First-principles data

1. baddeleyite-type HfO2, V_O–F_O, O sites with 3 Hf ligands, mean bond length 2.08 Å, and 3 Hf ligands, mean bond length 2.08 Å, net spin moment 0 μB when the charge is +3 and 1 μB when it is +2: r2SCAN meta-GGA (remark: the pair isn't bound at some charges; such values missed their lab check) emission width at 0 K (electron capture at charge +3) 0.49 eV
2. 4H-SiC, V_Si center, at the k site of the Si sublattice, magnetization 3 μB (charge state -1) and 2 μB (charge state -2), metastable geometry in charge state -1: r2SCAN meta-GGA (remark: such values missed their lab check) emission width at 0 K (hole capture at charge -2) 0.36 eV
3. Si, V_Si–Ga_Si, spin-polarized, total moment 0 μB at charge state +1 and 1 μB at charge state 0: HSE06 hybrid DFT (remark: such values missed their lab check) emission width at 0 K (electron capture at charge +1) 0.10 eV
4. beta-Si3N4, V_N center, 3-fold Si-coordinated N site, mean distance 1.73 Å, total magnetic moment 0 μB for q = +3 and 1 μB for q = +2: DD-r²SCAN (remark: one charge is never the lowest (negative U); such values missed their lab check) emission width at 0 K (electron capture at charge +3) 0.66 eV